First-principles data

Al2 Co3 Fe1 [No. 164]
functional: r²SCAN
theoretical density: 7.01 g/cm3
energy above the convex hull of competing phases: 26 meV atom⁻¹
cohesive energy per atom: 4.75 eV/atom
density of states at the Fermi level: 0.34 per eV per atom

Na2Lu4Si8PN17 [Cm]
functional: r²SCAN
theoretical density: 5.51 g/cm3
energy above the convex hull of competing phases: 30 meV atom⁻¹
cohesive energy per atom: 5.82 eV/atom

Au3 Cu1 Hf4 [No. 25]
functional: r²SCAN
theoretical density: 15.18 g/cm3
energy above the convex hull of competing phases: 123 meV atom⁻¹
cohesive energy per atom: 5.32 eV/atom
density of states at the Fermi level: 0.63 per eV per atom

O2 Pb1 Y2 [No. 139]
functional: r²SCAN
theoretical density: 6.71 g/cm3
energy above the convex hull of competing phases: -27 meV atom⁻¹
cohesive energy per atom: 6.15 eV/atom
density of states at the Fermi level: 0.24 per eV per atom

Li1 O3 Re1 [No. 52]
functional: r²SCAN
theoretical density: 8.30 g/cm3
energy above the convex hull of competing phases: 126 meV atom⁻¹
cohesive energy per atom: 5.32 eV/atom
density of states at the Fermi level: 0.21 per eV per atom

Sb1 Sn2 Y3 Zr2 [No. 63]
functional: r²SCAN
theoretical density: 6.54 g/cm3
energy above the convex hull of competing phases: 23 meV atom⁻¹
cohesive energy per atom: 4.96 eV/atom
density of states at the Fermi level: 0.75 per eV per atom

Ge1 O5 Pb3 [No. 26]
functional: r²SCAN
theoretical density: 8.74 g/cm3
energy above the convex hull of competing phases: 42 meV atom⁻¹
cohesive energy per atom: 4.38 eV/atom

Hg2Zn5Al2Se6S4 [P-4m2]
functional: r2SCAN+rVV10
theoretical density: 5.24 g/cm3
energy above the convex hull of competing phases: 104 meV atom⁻¹
cohesive energy per atom: 3.16 eV/atom

KZr2O2N [P-3m1]
functional: GGA-PBEsol
theoretical density: 5.61 g/cm3
energy above the convex hull of competing phases: 33 meV atom⁻¹
density of states at the Fermi level: 0.24 per eV per atom

Nb6Si5 [Ibam]
functional: r²SCAN
theoretical density: 6.71 g/cm3
energy above the convex hull of competing phases: 52 meV atom⁻¹
cohesive energy per atom: 6.26 eV/atom
density of states at the Fermi level: 0.51 per eV per atom

Y2PaRu [Pnma]
functional: r²SCAN
theoretical density: 7.78 g/cm3
energy above the convex hull of competing phases: 26 meV atom⁻¹
cohesive energy per atom: 5.55 eV/atom
density of states at the Fermi level: 1.03 per eV per atom

Bi2 Cl2 Mo1 O5 [No. 13]
functional: r2SCAN+rVV10
theoretical density: 6.64 g/cm3
energy above the convex hull of competing phases: 65 meV atom⁻¹
cohesive energy per atom: 4.47 eV/atom

Ge2 Sr3 [No. 127]
functional: r²SCAN
theoretical density: 4.20 g/cm3
energy above the convex hull of competing phases: 90 meV atom⁻¹
cohesive energy per atom: 3.22 eV/atom
density of states at the Fermi level: 0.76 per eV per atom

As6 Sn5 [No. 164], no spin
functional: r²SCAN
theoretical density: 5.93 g/cm3
cohesive energy per atom: 2.99 eV/atom
density of states at the Fermi level: 0.351 per eV per atom

Bi1 K8 O32 Sr8 V7 [No. 1]
functional: r²SCAN
theoretical density: 3.94 g/cm3
energy above the convex hull of competing phases: 17 meV atom⁻¹
cohesive energy per atom: 5.36 eV/atom

Hf2ON2 [P1]
functional: r²SCAN
theoretical density: 10.49 g/cm3
energy above the convex hull of competing phases: -3 meV atom⁻¹
cohesive energy per atom: 7.50 eV/atom

Ba4Zn5As4O3 [I-4m2]
functional: r2SCAN+rVV10
theoretical density: 6.11 g/cm3
energy above the convex hull of competing phases: 30 meV atom⁻¹
cohesive energy per atom: 3.83 eV/atom

Eu1 In1 Na2 Sb2 [No. 26]
functional: r2SCAN+rVV10
theoretical density: 5.18 g/cm3
energy above the convex hull of competing phases: 58 meV atom⁻¹
cohesive energy per atom: 2.81 eV/atom
density of states at the Fermi level: 0.40 per eV per atom

ordered BeTe₀.₂₅Se₀.₇₅ [No. 31]
functional: r2SCAN+rVV10
theoretical density: 4.53 g/cm3
energy above the convex hull of competing phases: 30 meV atom⁻¹
cohesive energy per atom: 4.06 eV/atom

YCuAl [P-62m]
functional: r²SCAN
theoretical density: 5.22 g/cm3
energy above the convex hull of competing phases: -49 meV atom⁻¹
cohesive energy per atom: 4.36 eV/atom
density of states at the Fermi level: 0.60 per eV per atom

Na3 Nb1 O6 Sr2 [No. 70]
functional: r²SCAN
theoretical density: 4.24 g/cm3
energy above the convex hull of competing phases: 27 meV atom⁻¹
cohesive energy per atom: 5.11 eV/atom

Al2 Li1 N1 O2 [No. 26]
functional: r2SCAN+rVV10
theoretical density: 2.94 g/cm3
energy above the convex hull of competing phases: 33 meV atom⁻¹
cohesive energy per atom: 5.80 eV/atom

Ba1 Fe8 S32 Sc15 [No. 166]
functional: r²SCAN
theoretical density: 3.21 g/cm3
cohesive energy per atom: 5.13 eV/atom
density of states at the Fermi level: 0.347 per eV per atom

Ba5 Ga2 O5 Pt2 [No. 129]
functional: r²SCAN
theoretical density: 7.74 g/cm3
energy above the convex hull of competing phases: 39 meV atom⁻¹
cohesive energy per atom: 5.09 eV/atom
density of states at the Fermi level: 0.16 per eV per atom

MnNi2Al3 [P-3m1]
functional: r²SCAN
theoretical density: 5.55 g/cm3
energy above the convex hull of competing phases: 59 meV atom⁻¹
cohesive energy per atom: 4.38 eV/atom
density of states at the Fermi level: 0.35 per eV per atom

Al2 S1 Te2 [No. 20]
functional: r2SCAN+rVV10
theoretical density: 3.97 g/cm3
energy above the convex hull of competing phases: 48 meV atom⁻¹
cohesive energy per atom: 3.83 eV/atom

La2 O5 Se2 Zr2 [No. 139]
functional: r²SCAN
theoretical density: 5.60 g/cm3
energy above the convex hull of competing phases: 15 meV atom⁻¹
cohesive energy per atom: 6.83 eV/atom

Cu1 In2 Na1 S4 [No. 121]
functional: GGA-PBEsol
theoretical density: 3.96 g/cm3
energy above the convex hull of competing phases: 59 meV atom⁻¹

H₂SiCO [No. 189]
functional: r2SCAN+rVV10
theoretical density: 1.93 g/cm3
energy above the convex hull of competing phases: 54 meV atom⁻¹
cohesive energy per atom: 5.07 eV/atom

WSbAsSe2 [P312]
functional: optB88-vdW
theoretical density: 6.80 g/cm3
energy above the convex hull of competing phases: 40 meV atom⁻¹

Pb2CdS3 [P21/m]
functional: r2SCAN+rVV10
theoretical density: 7.17 g/cm3
energy above the convex hull of competing phases: 29 meV atom⁻¹
cohesive energy per atom: 3.47 eV/atom

Ag1 Al1 Cu1 In2 Li1 Mg4 S10 [No. 1]
functional: r²SCAN
theoretical density: 3.21 g/cm3
energy above the convex hull of competing phases: 31 meV atom⁻¹
cohesive energy per atom: 3.83 eV/atom